Computed values

Task: estimate the optB88-vdW//rev-vdW-DF2 result for the reaction Ti(N(CH3)2)2Cl2* → Ti(N(CH3)2)Cl2* + N(CH3)2* on Al-terminated γ-TiAl(110) precovered with 6.6 H per nm² (1.37 nm² cell) (remark: the same calculation in rev-vdW-DF2 missed its lab check on clean surfaces' barriers; counts from the reactant's rearranged layer).
Answer: apparent activation energy relative to the gas-phase reactant -1.91 eV and transition-state energy relative to that on the clean surface, both referenced to the gas phase -0.17 eV

Task: estimate the r2SCAN+rVV10//rev-vdW-DF2 result for N₂H₄* → 2 NH₂* on NH-precovered Mo(321) (12.6 NH/nm²) (slab area 1.11 × 10⁻¹⁴ cm² per cell) (remark: the same calculation in rev-vdW-DF2 missed its lab check on clean surfaces' barriers; the barrier may be too high, as the path starts above the reactants' lowest state; any barrier to entering the layer is left out).
Answer: apparent activation energy relative to the gas-phase reactant -0.65 eV

Task: estimate the optB88-vdW//rev-vdW-DF2 result for the reaction Ir(C2H4)2(Cp)* → Ir(C2H4)2* + (Cp)* on Ir(111) precovered with 5.0 O per nm² (slab area 1.61 × 10⁻¹⁴ cm² per cell) (remark: the same calculation in rev-vdW-DF2 missed its lab check on clean surfaces' barriers; any barrier to entering the layer is left out; the saddle is mainly another motion than the bond's breaking).
Answer: apparent activation energy relative to the gas-phase reactant -0.11 eV

Task: estimate the rev-vdW-DF2 result for SiHCl₃* → SiCl₃* + H* on a NiSi(111) slab (Ni/Si-terminated) with a preadsorbed EtCp coverage of 1.9 nm⁻² (slab area 1.54 × 10⁻¹⁴ cm² per cell) (remark: this method missed its lab check on clean surfaces' barriers; any barrier to entering the layer is left out; the saddle is mainly another motion than the bond's breaking).
Answer: apparent activation energy relative to the gas-phase reactant -0.22 eV

Task: estimate the RPBE//rev-vdW-DF2 result for the loss of one H atom from adsorbed H₂O to the Rh(211) surface, leaving OH* and H*, at a CH₂CHCH₂ precoverage of 2.8 per nm² (slab area 1.07 × 10⁻¹⁴ cm² per cell) (remark: any barrier to entering the layer is left out).
Answer: apparent activation energy relative to the gas-phase reactant 0.88 eV

Task: estimate the r2SCAN+rVV10//rev-vdW-DF2 result for SiH₄* → SiH₃* + H* on the Si-terminated NbSi₂(101̄2) surface with 7.8 CH₃/nm² preadsorbed (slab area 1.53 × 10⁻¹⁴ cm² per cell) (remark: the same calculation in rev-vdW-DF2 missed its lab check on clean surfaces' barriers; the surface itself rearranges; the layer rearranges into a higher form than its reference, and a lower one may exist; may include a further rebuilding of the surface; any barrier to entering the layer is left out).
Answer: apparent activation energy relative to the gas-phase reactant -0.24 eV

Q: What does rev-vdW-DF2 give for the elementary step SiH₃N(CH₃)₂* → SiH₂N(CH₃)₂* + H* on the Si termination of tetragonal WSi₂(112) at 8.0 nm⁻² Cl precoverage (slab area 1.24 × 10⁻¹⁴ cm² per cell) (remark: this method missed its lab check on clean surfaces' barriers; the layer has a lower arrangement that the search missed; the surface itself rearranges; may include a further rebuilding of the surface)?
A: The apparent activation energy relative to the gas-phase reactant is 1.09 eV.

Q: What does optB88-vdW//rev-vdW-DF2 give for MoF₅(ads) → MoF₄(ads) + F(ads) on Mo₃Si(110) (Si termination, Cl precoverage 7.4 nm⁻²) (slab area 1.35 × 10⁻¹⁴ cm² per cell) (remark: the same calculation in rev-vdW-DF2 missed its lab check on clean surfaces' barriers; the saddle has no imaginary mode on a rigid slab; the layer rearranges into a higher form than its reference, and a lower one may exist; any barrier to entering the layer is left out)?
A: The apparent activation energy relative to the gas-phase reactant is -0.59 eV.

Q: What does RPBE//rev-vdW-DF2 give for the reaction Al(CH₃)₂Cl* → Al(CH₃)Cl* + CH₃* on the Al/Ni termination of NiAl(110) precovered by CO at 8.5 per nm² (slab area 0.94 × 10⁻¹⁴ cm² per cell) (remark: the barrier may be too high, as the path starts above the reactants' lowest state; any barrier to entering the layer is left out)?
A: The apparent activation energy relative to the gas-phase reactant is 1.91 eV.

Q: What does RPBE//rev-vdW-DF2 give for Al(CH₃)₂Cl(ads) → Al(CH₃)₂(ads) + Cl(ads) on Al₃Ti(110) (Al termination, I precoverage 6.4 nm⁻²) (slab area 1.4 × 10⁻¹⁴ cm² per cell) (remark: the layer has a lower arrangement that the search missed; the saddle has no imaginary mode on a rigid slab; the surface itself rearranges; counts from the reactant's rearranged layer; the top may be too high, as its layer is in a higher form than the reactant's)?
A: The apparent activation energy relative to the gas-phase reactant is 1.51 eV.

Task: estimate the r2SCAN+rVV10//rev-vdW-DF2 result for Cl loss from SiH₂Cl₂* to form SiH₂Cl* and Cl* on the Si-terminated (111) facet of C54-type TiSi₂ already bearing 15.4 F adatoms per nm² (slab area 1.36 × 10⁻¹⁴ cm² per cell) (remark: the same calculation in rev-vdW-DF2 missed its lab check on clean surfaces' barriers; the layer has a lower arrangement that the search missed; the surface itself rearranges; counts from the reactant's rearranged layer; may include a further rebuilding of the surface).
Answer: apparent activation energy relative to the gas-phase reactant 1.22 eV

Q: What does rev-vdW-DF2 give for the dissociation of adsorbed H₂O into OH* and H* on Ru(0001) carrying 0.6 p-cymene per nm² (1.59 nm² cell, cymene: p-cymene) (remark: this method missed its lab check on clean surfaces' barriers; any barrier to entering the layer is left out)?
A: The apparent activation energy relative to the gas-phase reactant is 0.07 eV.

Task: estimate the RPBE//rev-vdW-DF2 result for Ta(CH₃)₃Cl₂* → Ta(CH₂)(CH₃)₂Cl₂* + H* on the Al-terminated Al₃Ta(110) surface with 7.2 CH₃/nm² preadsorbed (slab area 1.4 × 10⁻¹⁴ cm² per cell) (remark: the layer has a lower arrangement that the search missed; a lower path may have been missed).
Answer: apparent activation energy relative to the gas-phase reactant 3.12 eV

Q: What does RPBE//rev-vdW-DF2 give for the reaction Al(N(CH3)2)2(iPr-amd)* → Al(N(CH3)2)2* + iPr-amd* on Al/Cu-terminated θ-CuAl2(101) (iPr-amd: N,N'-diisopropylacetamidinate) (remark: the surface itself rearranges; DFT didn't follow the whole path)?
A: The apparent activation energy relative to the gas-phase reactant is 1.75 eV.

Q: What does r2SCAN+rVV10//rev-vdW-DF2 give for the reaction NiCp(NO)* → Ni(NO)* + (Cp)* on Ni-terminated δ-Ni2Si(100) (axes b < a < c) precovered with 7.6 H per nm² (1.05 nm² cell) (remark: the same calculation in rev-vdW-DF2 missed its lab check on clean surfaces' barriers; the barrier may be too high, as the path starts above the reactants' lowest state; the layer rearranges into a higher form than its reference, and a lower one may exist)?
A: The apparent activation energy relative to the gas-phase reactant is -1.20 eV.

Q: What does rev-vdW-DF2 give for the elementary step Si₃H₈* → SiH₃SiH₂SiH₂* + H* on the Co/Si-terminated CoSi(100) surface precovered by 0.6 iPr-dad nm⁻² (1.56 nm² cell, iPr-dad: 1,4-diisopropyl-1,4-diazabutadiene) (remark: this method missed its lab check on clean surfaces' barriers)?
A: The apparent activation energy relative to the gas-phase reactant is -3.15 eV.

Task: estimate the r2SCAN+rVV10//rev-vdW-DF2 result for the ring cyclo[C(CH₃)(SiI₃)CHCHCHCH] going to MeCp plus SiI₃, all adsorbed, on the Sc/Si-terminated ScSi(010) facet (axes c < a < b) (remark: the same calculation in rev-vdW-DF2 missed its lab check; it probably has a faster way to split; only an estimate, as no saddle converged; a reactant or product has no intact minimum).
Answer: apparent activation energy relative to the gas-phase reactant -1.73 eV

Task: estimate the RPBE//rev-vdW-DF2 result for the elementary step SiHCl₃* → SiHCl₂* + Cl* on the Si termination of tetragonal MoSi₂(112) at 6.5 nm⁻² Br precoverage (slab area 1.24 × 10⁻¹⁴ cm² per cell) (remark: the layer has a lower arrangement that the search missed; the barrier may be too high, as the path starts above the reactants' lowest state; the surface itself rearranges; counts from the reactant's rearranged layer; the top may be too high, as its layer is in a higher form than the reactant's).
Answer: apparent activation energy relative to the gas-phase reactant 3.80 eV

Task: estimate the r2SCAN+rVV10//rev-vdW-DF2 result for the reaction Sc(Me-amd)Cp2* → Sc(cyclo[CCHCHCHCH])(Me-amd)(Cp)* + H* on Al/Sc-terminated Al3Sc(111) precovered with 2.5 CH3CH(CH2)CH3 per nm² (2.03 nm² cell, Me-amd: N,N'-dimethylacetamidinate) (remark: the same calculation in rev-vdW-DF2 missed its lab check on clean surfaces' barriers; any barrier to entering the layer is left out).
Answer: apparent activation energy relative to the gas-phase reactant 0.04 eV